First-principles data

| formula | space group | case | method | remark | result |
|---|---|---|---|---|---|
| pristine GaAs(110) surface | - | reaction H2S → SH* + H* (dissociative adsorption), 1.35 nm² cell | transition-state theory on ωB97M-V//r²SCAN+rVV10 | r2SCAN+rVV10 missed its lab check on barriers | log10 of the reaction rate per free site in s⁻¹ from the gas at 1 Torr and 100 °C -3.5; log10 of the reaction rate per free site in s⁻¹ from the gas at 1 Torr and 200 °C -2.3; log10 of the reaction rate per free site in s⁻¹ from the gas at 1 Torr and 300 °C -1.5; log10 of the reaction rate per free site in s⁻¹ from the gas at 1 Torr and 400 °C -1.0; lg(k/s⁻¹), adsorbed state → TS, at 100 °C -2.1; lg(k/s⁻¹), adsorbed state → TS, at 200 °C 1.0 |
| O vacancy near the interface of amorphous Al2O3 on monolayer WSe2 | - | 4.8 Å into the amorphous Al2O3 from interface 1, at a site bonded to 3 Al | r²SCAN+rVV10 | one site in one model; shallow levels aren't counted; includes a wider rearrangement of the stack; a lower structure may be missing | charge state of lowest formation energy for EF at the WSe2 monolayer VBM 2 e; ground-state defect charge q with εF at the monolayer WSe2 conduction-band minimum 0.00 e |
| amorphous phase of In-Ga-Zn-O with 3:2:1 cation stoichiometry | - | Ga atom (bonded to 4 O; 3.05 Å from the defect) at interstitial H (charge -1; as H on metal; nearest metals In at 1.8 Å, Ga at 2.0 Å, Zn at 2.0 Å, Ga at 2.8 Å and Ga at 3.1 Å) | HSE06 on r²SCAN geometries | such values missed their lab check; a learned potential made the glass; usually not the lowest form at this charge; the sign means little, as η is near 1 | C_Q(⁷¹Ga) -20.6 MHz |
| amorphous phase of In-Ga-Zn-O with 3:1:2 cation stoichiometry | - | Ga atom (bonded to 4 O; 3.74 Å from the defect) at an O vacancy holding two H (charge 0; as two H on metals; the missing O was bonded to 2 In, 1 Ga and 1 Zn; nearest metals In at 2.0 Å, In at 2.2 Å, Ga at 2.3 Å, Zn at 2.8 Å and Ga at 3.3 Å) | LAK on r²SCAN geometries | such values missed their lab check; a learned potential made the glass; includes a lasting rearrangement of the glass | C_Q(⁷¹Ga) -10.0 MHz |
| decomposition of adsorbed Si(CH3)3(OC(CH3)(CHC(CH3)(O))) to adsorbed acetylacetonate and adsorbed Si(CH3)3 on Ni(111) | - | acac: acetylacetonate | RPBE//rev-vdW-DF2 | - | apparent activation energy relative to the gas-phase reactant 2.12 eV |
| diffusive transport of manganese in the bulk of ruthenium | - | - | DFT (r2SCAN) | this method missed its lab check | Em of the Mn–vacancy complex on Ru sites 2.22 eV |
| amorphous In-Ga oxide (In:Ga = 3:1) | - | metal with a share of the trapped electrons at an O vacancy holding one H (charge -1; with two electrons trapped on metals) | r²SCAN ΔSCF | not checked against measurements; a learned potential made the glass; without the cell's charged background, about 0.2 eV higher per unit of positive charge; most sites may ionize in a larger cell; some sites aren't minima in HSE06; some sites include a lasting rearrangement of the glass; most sites are probably less stable than at charge +1 | Ga 2p XPS binding-energy shift from the element's average in the defect-free film (mean over 8 Ga-occupied sites) -0.47 eV; lowest Ga 2p binding energy shift among 8 Ga sites with respect to the Ga average in the defect-free film -0.77 eV; Ga 2p BE shift vs. the defect-free film's Ga mean (highest of 8 sites occupied by Ga) -0.09 eV; In 3d XPS binding-energy shift from the element's average in the defect-free film (mean over 25 In-occupied sites) -0.44 eV; lowest In 3d binding energy shift among 25 In sites with respect to the In average in the defect-free film -0.79 eV; In 3d BE shift vs. the defect-free film's In mean (highest of 25 sites occupied by In) 0.25 eV |
| free-standing (100) slab of antipolar orthorhombic (Pbca) HfO2 with 7 cation layers | - | indexed on a 10.0 × 5.2 × 5.0 Å cell, bare | r²SCAN+rVV10 | not checked against measurements | mean bond distance from O to its 3 nearest-neighbor cations at the surface where the vacuum level is higher 2.06 Å; avg. O Bader charge (bound to 3 cations, higher-E_vac face) -1.30 e |
| ZrO2 | Pca21 | Re on Zr's site | r²SCAN with HSE06 band edges | a further charge may be stable | lowest charge state that is stable -5 e |
| Si0.5Ge0.5(100) (2×1) reconstruction with one Cl on each atom of the dimers | - | etch step (*Ge)GeCl3 + *Ge-Cl → *Ge + *Ge + GeCl4(g) (GeCl4 leaving, with a neighbour's Cl; once the site has reacted with 2 Cl2), at a site where one Ge atom starts bonded to Cl at 2.17, Cl at 2.17, Cl at 2.18, Ge at 2.57 Å, 1.22 nm² cell | r²SCAN+rVV10 | not checked against measurements; includes the strain of a crowded layer; one random arrangement of the alloy | ΔE_rxn (to adsorbed products) -0.49 eV |
| 4H-SiC | P6_3mc, hexagonal | Si vacancy neighboring Si-site P (V_Si–P_Si), 4H polytype, charge -2, C1 but nearly Cs symmetry, further mode above the host's phonon bands: the highest of 2, largest on a C with 3 Si as neighbours | DFT (r2SCAN) | - | ω_harm 1000 cm⁻¹ |
| HF-induced Sc–O bond scission in Sc(OH)2(H2O)-OSi(OH)3 (a cluster representing scandium silicate) in water | - | 3 further explicit waters, etchant at 1 mol/L, a path on which the metal first binds the new group | PBE0-D3(BJ)/SMD//B3LYP-D4 | this method missed its lab check; the metal has fewer neighbors than in many solids, so may react far more easily than its film; the metal may hold too few waters; ωB97M-V's barriers on metals are below measured ones; forms with a further bridge, which can be much lower, were left out | activation free energy at 25 °C (largest rise from the reactants or any earlier minimum) 52.4 kJ/mol; log10 of the pseudo-first-order Eyring rate constant per bond in s⁻¹ at 25 °C and 1 mol/L etchant 3.6 |